BiSnRb [P6_3mc]; N12; incompressibility: 18 GPa
Pt2YSi [P6_3/mmc]; GGA-PBEsol; calculated bandgap energy: 0.0 eV